| formula | case | functional | distance from the P solute to the nearest Ru atom [angstrom] | distance from the P solute to the nearest Al atom [angstrom] | Bader partial charge of the P impurity atom [e] | Voronoi cell volume of the P solute [Å³] |
|---|---|---|---|---|---|---|
| P-for-Ru substitution at the Σ9 (221)[1-10] STGB of CsCl-type RuAl | most stable site, solute coverage of 1 atom per 0.80 nm² | r2SCAN meta-GGA | 2.31 | 2.37 | -0.87 | 14.4 |